cadmium monosulfide in F-43m, under [111] uniaxial tensile stress
functional: DFT (r2SCAN)
Cd-S bond length (most elongated bond of this type) under a tensile strain of 12.5%: 2.697 Å
Cd-S bond length (most elongated bond of this type) under a tensile strain of 15%: 2.774 Å
Cd-S bond length (most elongated bond of this type) under a tensile strain of 16.7%: 2.843 Å
Cd-S bond length (most elongated bond of this type) under a tensile strain of 17.5%: 2.889 Å
Cd-S bond length (most elongated bond of this type) under a tensile strain of 18.1%: 2.922 Å
Cd-S bond length (most elongated bond of this type) under a tensile strain of 18.8%: 2.966 Å